Calculated properties

HSE06 ΔSCF on r2SCAN+rVV10 geometries run on bare monoclinic HfO2(001), C atom (in C4H10AlO; bonded to 3 H and Al) of reacted AlMe2(OiPr) (split into C4H10AlO (on Hf and O) and CH3 (on Hf)), coverage 0.95 per nm² (remark: not checked against measurements; the surface is metastable, as it has a lower form; other products may be lower) finished: C 1s CLS (reference: C bonded to 3 H and Al in AlMe2(OiPr) gas) = -0.57 eV
HISS run on low quartz (SiO₂), complex of the oxygen vacancy and fluorine incorporated on the oxygen sublattice, net spin 0 μB at charge +3 and 1 μB at charge +2, in a metastable form at charge +2 (remark: one charge is never the lowest (negative U); the pair isn't bound at some charges; an unsure charge correction; from an extrapolated curve; such values missed their lab check) finished: ΔE_rel at q = +2, initial geometry q = +3 = 4.32 eV
HSE06 run on α-Al₂O₃ (R3̄c), silver incorporated on the aluminum sublattice, charge -1, spin 1/2, about C1 symmetry, nucleus: O with 3 Al at 1.83 to 1.97 Å and 1 Ag at 2.17 Å, 2.17 Å from the atom with the most spin finished: isotropic ¹⁷O HFCC = -59.0 MHz, A_dip(¹⁷O) (A∥ = A_iso + 2A_dip) = -23.7 MHz, quadrupolar coupling constant χ of oxygen-17 = 2.31 MHz, nuclear quadrupole coupling asymmetry η = 0.78, integrated spin magnetization in the atom's Voronoi volume = 0.135 electrons, atomic s spin population ρ_s (PAW sphere) = 0.008 electrons
RPBE on rescaled r2SCAN geometries run on Al3Ir (P63/mmc), free-standing 0.63 nm diameter [0001] nanowire, 16 atoms per repeat, as Al12Ir4 (remark: partly reconstructed from the ideal cut) finished: smeared DOS at E_F (Fermi level inside the gap) = 0.323 states/(eV atom)
LAK on r2SCAN geometries run on amorphous In-Ga-Zn oxide (In:Ga:Zn = 5:1:6), In atom (neighbours O at 2.09, 2.19, 2.26 and 2.30 Å; nearest metal Zn at 2.90 Å; 1.79 Å from the defect) with the most spin in its sphere at an O vacancy with one H 2.4 Å away (charge 0; as H on metal; the missing O was bonded to 2 In and 2 Zn; the metals nearest to the vacant site are In at 1.8 Å, In at 2.0 Å, In at 2.5 Å, Zn at 2.5 Å and Zn at 2.8 Å) (remark: a learned potential made the glass; it may ionize in a larger cell; this form is never the stable one in HSE06) finished: s contribution to the local spin moment in the PAW sphere = 0.089 electrons, l = 1 projected spin population in the atom's PAW augmentation sphere = 0.064 electrons, spin-up minus spin-down d occupation in the atom's PAW sphere = 0.008 electrons
r2SCAN with semicore states run on a-In–Ga–Zn–O with cation ratio In:Ga:Zn = 1:4:1, Ga atom (bonded to 4 O at 1.82 to 1.86 Å) (the 2nd highest in coupling of 3 such), defect-free, quenched sample 5 (remark: such values missed their lab check; a learned potential made the glass) finished: C_Q(⁷¹Ga) = 14.4 MHz
HSE06 ΔSCF on r2SCAN geometries run on 4H-SiC (P63mc), B on C's site next to B on Si's site, 4H polytype, charge 0, on the C site with 4 Si at 1.89 Å and the Si site with 4 C at 1.89 to 1.90 Å, atom: B with 3 C at 1.64 to 1.65 Å, part of the defect (remark: such values missed their lab check, which had only other elements) finished: B 1s core-level binding energy shift relative to substitutional B on the Si site in charge state -1 = 1.02 eV
LAK on r2SCAN geometries run on amorphous oxide of In and Zn in the atomic ratio 1:5, O atom (bonded to 1 In and 3 Zn; 3.11 Å from the defect) at an O vacancy (charge +2; the missing O was bonded to 1 In and 3 Zn; nearest metals Zn at 2.0 Å, Zn at 2.2 Å, Zn at 2.5 Å, In at 2.6 Å and In at 3.3 Å) (remark: such values missed their lab check; a learned potential made the glass) finished: ¹⁷O quadrupole coupling constant (C_Q) = -1.54 MHz
HSE06 at r2SCAN's lattice run on diamond (C), complex of an oxygen substitutional and a boron substitutional, charge -2, C1 symmetry, atom: the defect's B, with 1 O and 3 C as neighbours finished: largest wavenumber from the one-atom partial Hessian (rest of the lattice frozen) = 1034 cm-1
r2SCAN on r2SCAN+rVV10 geometries run on hydrogenated amorphous silicon, with 10% H (modelled as H12Si108), reaction Si-Si + H2S → Si-SH + H-Si of one molecule with one Si-Si bond, at one 2.29 Å bond picked as typical, with the attacked Si bonded to 1 H and 3 Si, and the leaving Si to 4 Si at angles of 103°, 113° and 123° to the bond (remark: barely checked against measurements; a learned potential made the glass; some cells of the glass have a lower form; probably about 0.2 eV too low, to judge by coupled cluster on molecules; the attacked bond doesn't fully break) finished: relative TS energy ΔE_TS (w.r.t. the gas-phase reactant and guest-free glass) = 2.09 eV
optB88-vdW//rev-vdW-DF2 run on HI* on Si-terminated NbSi₂(101̄2) precovered with 9.8 Si*/nm², 1.53 nm² cell (remark: the same calculation in rev-vdW-DF2 missed its lab check on clean surfaces; an adsorbed state may be short-lived; it binds differently on the clean surface) finished: ΔE_ads relative to the clean surface (positive = weaker adsorption) = -0.01 eV
HSE06 (relaxed in HSE06) run on interstitial fluorine in amorphous indium zinc oxide (In:Zn = 1:2) (remark: a learned potential made the glass; not checked against measurements; a lower hop is often missed; one hop doesn't show how mobile it is) finished: σ_site of the lowest single-jump barrier for F migration, charge -1 = 0.38 eV
r2SCAN on HSE06 geometries run on aluminum nitride (AlN), complex of the nitrogen vacancy and hafnium incorporated on the aluminum sublattice, charge 0, spin 1, about Cs symmetry, nucleus: Al with 4 N at 1.87 to 1.90 Å, 5.31 Å from the atom with the most spin, mean of 2 alike finished: aluminum-27 nuclear quadrupole coupling eQV_zz/h = 1.88 MHz, integrated spin magnetization in the atom's Voronoi volume = 0.009 electrons
harmonic transition-state theory on rev-vdW-DF2 run on conversion of adsorbed RuF₅ and adsorbed AlH₂ into adsorbed RuF₄ and adsorbed AlH₂F on Al/Ru-terminated RuAl(110) (remark: this method missed its lab check on barriers; the saddle has no imaginary mode on a rigid slab) finished: log10 k_b (s⁻¹ per site, unit coverages) at 300 °C = -9.5
r²SCAN run on V_N near the Si₃N₄/GaN interface on the polar faces of GaN, 0.8 Å into the GaN from interface 2, the N face, (000-1), of GaN against Si3N4, at a site bonded to 3 Ga + 1 Si (remark: one site in one model; a metastable level in HSE06; not converged with the cell's size; the same calculation in HSE06 missed its lab check) finished: E_t − E_v (0/-1), GaN = 1.39 eV
r2SCAN ΔSCF on r2SCAN+rVV10 geometries run on O-precovered Ru(0001) (0.25 ML, hcp sites, 2×2), surface Ru atom (bonded to H and 9 Ru, and to C and Mo of the adsorbate; 1.1 Å below the adsorbate-free surface's top heavy atom) beside intact adsorbed Mo(C6H6)2, coverage 0.99 per nm² (remark: its lab check passed, but had no case like this; partly dissociated, with a bond stretched by over 18%; at best metastable, as a reacted form is lower; a bond of the surface opens) finished: Ru 3d5/2 binding energy (referenced to the Fermi level, calibrated to one measured line) = 279.72 eV, Ru 3d5/2 binding energy shift relative to the substrate peak = -0.27 eV, Ru 3d5/2 initial-state shift vs. the substrate line = -0.22 eV, final-state term of ΔE_B(Ru 3d5/2) relative to the substrate peak = -0.05 eV
HSE06 ΔSCF on r2SCAN+rVV10 geometries run on bare zinc-blende ZnS(110), surface Zn atom (bonded to 3 S, and to O of the adsorbate; 0.3 Å below the adsorbate-free surface's top heavy atom) beside intact adsorbed acetylacetone (enol), coverage 0.82 per nm² (remark: its lab check passed, but had no case like this; its calibration, in a metal, may not carry over) finished: Zn 2p3/2 binding energy (referenced to the vacuum level of the adsorbate-free surface, calibrated to one measured line) = 1027.30 eV
optB88-vdW//rev-vdW-DF2 run on reaction CoCp2(g) + 2/3 Si3H8(g) → CoSi2(s) + 5 C2H2(g) + 8/3 H2(g) (remark: this method missed its lab check, putting depositions too far uphill) finished: reaction energy (electronic) = 8.20 eV, Gibbs free energy of reaction at 200 °C and 1 bar partial pressure of each gas = 3.63 eV, Gibbs free energy of reaction at 300 °C and 1 bar partial pressure of each gas = 2.79 eV, Gibbs free energy of reaction at 400 °C and 1 bar partial pressure of each gas = 1.93 eV
LAK on r2SCAN geometries run on amorphous In-Ga-Zn oxide (In:Ga:Zn = 3:2:1), O atom (bonded to 1 In, 1 Ga and 1 Zn at 1.86 to 2.04 Å), defect-free, quenched sample 5 (remark: such values missed their lab check; a learned potential made the glass) finished: ¹⁷O quadrupole coupling constant (C_Q) = 3.61 MHz
PBEsol run on one adsorbed magnesium atom at a step with a triangular microfacet (B type) on the (0001) surface of hafnium finished: energy at the lower step edge relative to the terrace = -0.323 eV
TASK on r2SCAN geometries run on N-site-doped GaN (P63mc, [P]/([P]+[N]) = 2.78%, N_P = 1.2×10²¹ cm⁻³), periodic array of neutral dopants, at the undoped r2SCAN lattice, no spin-orbit coupling (remark: not checked against measurements) finished: conduction band velocity normalized to the undoped band's at the level one electron per dopant would reach (corrected for the dopant array's band folding) = 0.99, Bloch character of the unfolded conduction band at the filling level for one electron per dopant atom = 95 %, P-derived fraction of the conduction band (CB) at the nominal Fermi level for one electron per impurity = 0.8 %, replaced-atom character of the undoped conduction band at the energy corresponding to a filling of one electron per dopant = 1.8 %
HISS run on vacant O site near the boundary between non-crystalline Al₂O₃ and non-crystalline SiO₂, 5.2 Å into the amorphous Al2O3 from interface 1, total charge 0, reaction: among the atoms of the O vacancy + H2, a step that breaks Al-O, Al-H, Al-H, Al-O, Al-H and Al-O and forms Al-O, Al-O, Al-O and Al-H (remark: one path at one site in one model; a more direct path may be much lower; not checked against measurements) finished: ΔE‡ (forward) = 0.55 eV
r²SCAN run on molybdenum nitride (MoN) (Pnma), interstitial magnesium (Mgᵢ) diffusion, axes b < c < a finished: Q_B(Mg, TS) from Bader charge analysis = 1.64 e, transition-state magnesium magnetic moment = 0 μB, relaxation volume ΔV_rel at the transition state = 21.4 Å3, d_min(Mg-N) at the TS = 1.89 Å, d_min(Mg-Mo) at the TS = 2.25 Å
HSE06-D3(BJ)//r2SCAN+rVV10 run on clean Ge(111)-(2×2) with adatoms, reaction AsCl3(g) → AsCl2* + Cl* (dissociative adsorption; AsCl2 goes to the Ge rest atom and Cl to the Ge adatom) at an adatom and the nearest rest atom (bare Ge and bare Ge), 1.66 nm² cell (remark: not checked against measurements) finished: adsorption energy before reaction, E(adsorbed) − E(separated) = -0.86 eV, reaction energy ΔE, separated reactants → product = -2.16 eV
DD-PBE0 on HSE06 geometries run on A-type La₂O₃, germanium incorporated on the lanthanum sublattice, charge -2, spin 1/2, about C1 symmetry, nucleus: Ge with 2 O at 1.94 to 1.98 Å and 1 La at 3.25 Å, part of the defect and with the most spin (remark: this charge is never the stable one) finished: integrated spin magnetization in the atom's Voronoi volume = 0.492 electrons
rev-vdW-DF2 run on Langmuir-Hinshelwood step O* + C5H5* → OH* + cyclo[CCHCHCHCH]* on the (111) facet of Pt finished: breaking C-H bond distance at the TS = 1.47 Å, hydrogen-oxygen distance in the activated complex (bond being formed) = 1.24 Å, rigid-slab imaginary frequency at the first-order saddle point, given as a positive number = 1527 cm-1, total net Bader charge of the adsorbed species in the TS geometry = -0.52 e, zero-point energy correction to the forward activation energy = -0.16 eV
B3LYP-D4/C-PCM run on first transition state in the aqueous cleavage of the Si-P bond of SiH2(OH)-PH2 (a cluster model of phosphorus-doped silicon) by HF with H3O⁺, 3 further explicit waters, etchant at 1 mol/L, its parts already together, associative path; at this point: Si-F forms and 2 H transfers finished: distance between the central Si and the leaving P = 2.272 Å, unsigned wavenumber of the imaginary mode = 191 cm-1, length of the partially formed Si-F bond = 2.135 Å, forming bond–leaving group bond angle = 83 °
r2SCAN-D4/SMD//B3LYP-D4 run on H₂O₂-induced oxidation in water of the Ga–As linkage in a Ga(OH)₂(H₂O)–AsH₂ cluster representing GaAs, 3 further explicit waters, etchant at 1 mol/L, multistep oxidation (remark: this method missed its lab check; includes the metal's uptake of water; the metal may hold too few waters) finished: Gibbs energy of the first transition state relative to the separated reactants (Ga-O forms, Ga-O breaks and 3 H transfers, 25 °C) = 21.0 kJ/mol, free energy at 25 °C of the intermediate with the bond unbroken and a new non-aqua ligand on the metal centre, relative to the isolated reactants = -9.7 kJ/mol, Gibbs energy of the second transition state relative to the separated reactants (Ga-O forms, As-O forms, Ga-As breaks and O-O breaks, 25 °C) = 47.1 kJ/mol
RPBE//rev-vdW-DF2 run on reaction Cu(P(CH3)3)(Cp)* → Cu(P(CH3)3)* + (Cp)* on Al-terminated θ-CuAl2(001) precovered with 3.3 (Cp) per nm², 1.83 nm² cell (remark: the barrier may be far too high, as the path may not begin at the reactant's lowest pose; the surface itself rearranges; the layer rearranges into a higher form than its reference, and a lower one may exist; the search may have missed a lower arrangement of the layer; any barrier to entering the layer is left out) finished: energy of the activated complex relative to the reactant in the gas phase = 2.34 eV
rev-vdW-DF2 run on SiHCl₃ adsorbed at Co/Si-terminated CoSi(100) with 1.3 nm⁻² of pre-adsorbed iPr-amd, 1.56 nm² cell, iPr-amd: N,N'-diisopropylacetamidinate (remark: this method missed its lab check on clean surfaces) finished: E_ad (negative = bound) = -0.47 eV
RPBE on rescaled r2SCAN geometries run on intermetallic RhAl (Pm3̄m), self-supporting film (orientation (110), thickness 5.05 nm), 24 atomic layers, 300 K, current along [1-10] (remark: not checked against measurements) finished: Sharvin conductance per width G_Sh/W at a Fermi-level offset of -0.2 eV = 22.4 G₀/nm, Sharvin conductance per width G_Sh/W at a Fermi-level offset of -0.1 eV = 23.0 G₀/nm, Sharvin conductance per width G_Sh/W at a Fermi-level offset of +0.1 eV = 27.8 G₀/nm, Sharvin conductance per width G_Sh/W at a Fermi-level offset of +0.2 eV = 33.0 G₀/nm
r2SCAN+rVV10 run on m-HfO₂(1̄11) fluorinated to 18.3 F per nm², reaction Hf(PEt3)2* + 4 F* → Hf vacancy + HfF4(PEt3)2(g) at a top Hf atom (originally bonded to 6 F; already out on the surface, 6.3 Å from its lattice site), in a rebuilt form of the surface, 1.31 nm² cell (remark: not checked against measurements; crowded by its periodic images; the surface has many rebuilt forms, and lower ones may exist; the surface is metastable, as it has a lower form) finished: energy change on desorption of the etch product = 4.34 eV